{"compound": "ZnO (zinc oxide)", "system": "complex formed by copper substituting for zinc and sulfur substituting for oxygen, charge +2, C1 symmetry, atom: the defect's S, with 1 O, 1 Cu and 2 Zn as neighbours", "method": "r2SCAN", "largest eigenvalue of the on-site force-constant matrix (all other atoms held fixed) [eV/Å²]": 21.2, "middle eigenvalue of the on-site force-constant matrix with all other atoms held fixed [eV/Å²]": 15.5, "self-force constant along the softest principal axis with the rest of the lattice frozen [eV/Å²]": 10.5}
{"compound": "zinc-blende GaAs", "space_group": "F-43m", "system": "Mg on Ga's site next to N on As's site, charge -1, C3v symmetry, atom: the defect's N, with 3 Ga and 1 Mg as neighbours", "method": "r2SCAN", "largest eigenvalue of the on-site force-constant matrix (all other atoms held fixed) [eV/Å²]": 11.6, "middle eigenvalue of the on-site force-constant matrix with all other atoms held fixed [eV/Å²]": 11.6, "self-force constant along the softest principal axis with the rest of the lattice frozen [eV/Å²]": 10.4}
{"compound": "corundum (aluminum oxide)", "system": "complex formed by magnesium substituting for aluminum and nitrogen substituting for oxygen, charge +3, C1 symmetry, atom: the defect's N, with 2 O and 1 Mg as neighbours", "method": "r2SCAN", "largest eigenvalue of the on-site force-constant matrix (all other atoms held fixed) [eV/Å²]": 44.9, "middle eigenvalue of the on-site force-constant matrix with all other atoms held fixed [eV/Å²]": 28.8, "self-force constant along the softest principal axis with the rest of the lattice frozen [eV/Å²]": 8.06}
{"compound": "4H-silicon carbide", "space_group": "No. 186", "system": "complex formed by fluorine substituting for carbon and titanium substituting for silicon, 4H polytype, charge 0, C1 but nearly Cs symmetry, atom: the defect's F, with 1 Si and 1 Ti as neighbours", "method": "r2SCAN", "largest eigenvalue of the on-site force-constant matrix (all other atoms held fixed) [eV/Å²]": 38.0, "middle eigenvalue of the on-site force-constant matrix with all other atoms held fixed [eV/Å²]": 3.54, "self-force constant along the softest principal axis with the rest of the lattice frozen [eV/Å²]": 2.01}
{"compound": "MgO (magnesium oxide)", "system": "complex formed by aluminum substituting for magnesium and boron substituting for magnesium, charge +1, Cs symmetry, atom: the defect's Al, with 6 O as neighbours", "method": "r2SCAN", "largest eigenvalue of the on-site force-constant matrix (all other atoms held fixed) [eV/Å²]": 17.4, "middle eigenvalue of the on-site force-constant matrix with all other atoms held fixed [eV/Å²]": 16.7, "self-force constant along the softest principal axis with the rest of the lattice frozen [eV/Å²]": 13.4}
{"compound": "CaF2 (calcium fluoride)", "space_group": "No. 225", "system": "complex formed by oxygen substituting for fluorine and oxygen substituting for fluorine, charge 0, D2h symmetry, atom: one of the defect's two O, with 1 O and 4 Ca as neighbours", "method": "r2SCAN", "largest eigenvalue of the on-site force-constant matrix (all other atoms held fixed) [eV/Å²]": 19.6, "middle eigenvalue of the on-site force-constant matrix with all other atoms held fixed [eV/Å²]": 11.5, "self-force constant along the softest principal axis with the rest of the lattice frozen [eV/Å²]": 2.98}
{"compound": "wurtzite GaN", "space_group": "P63mc", "system": "Be on Ga's site next to F on N's site, charge -1, C1 but nearly Cs symmetry, atom: the defect's F, with 1 Be and 2 Ga as neighbours", "method": "r2SCAN", "largest eigenvalue of the on-site force-constant matrix (all other atoms held fixed) [eV/Å²]": 11.7, "middle eigenvalue of the on-site force-constant matrix with all other atoms held fixed [eV/Å²]": 7.10, "self-force constant along the softest principal axis with the rest of the lattice frozen [eV/Å²]": 1.85}
{"compound": "2H-MoS2", "space_group": "P63/mmc", "system": "C on S's site next to P on S's site, 2H polytype, at the measured lattice, charge -1, C3v symmetry, atom: the defect's C, with 3 Mo and 1 P as neighbours", "method": "r2SCAN", "largest eigenvalue of the on-site force-constant matrix (all other atoms held fixed) [eV/Å²]": 20.6, "middle eigenvalue of the on-site force-constant matrix with all other atoms held fixed [eV/Å²]": 20.3, "self-force constant along the softest principal axis with the rest of the lattice frozen [eV/Å²]": 10.6}